Calculated properties

| Formula | Space group | Functional | Volume per atom [A^3/atom] |
|---|---|---|---|
| GaAgPt$_3$Ge | P$\bar{6}$m2 | r2SCAN | 17.9 |